Computed values

junction of two C11b MoSi2(110) leads separated by 3 atomic planes of N-terminated NaCl-type TiN(111), stack listed bottom to top, 3:7:3 surface unit cells, maximum strain 0.8%, twist between close-packed rows of successive crystals 19° then 19° / DFT-r2SCAN (remark: this method missed its lab check; an idealized interface) / work of adhesion between TiN and upper MoSi2 2.96 J/m^2
fcc Rh(111) / δ-Ni2Si(010) junction, listed bottom to top, common cell with 11:2 surface unit cells, peak strain 1.7%, successive crystals' close-packed directions rotated 1° / RPBE (remark: the same calculation in r2SCAN missed its lab check; an idealized interface) / Wad of the Rh/Ni2Si interface with Rh below 3.38 J/m^2